Calculated properties

amorphous SiO$_2$ with 4.1 OH per 100 Å² of surface, reaction O-H* + SiH2I2 → O-SiH2I* + HI, 1.45 nm² supercell, gas pressure 10 Pa; transition-state theory on HSE06-D3(BJ)//r2SCAN+rVV10 (remark: not checked against measurements; one patch of a glass that a learned potential made; the slab has a lower form); log10 of the rate constant of desorption of the gaseous product in s⁻¹ (250 °C) 13.0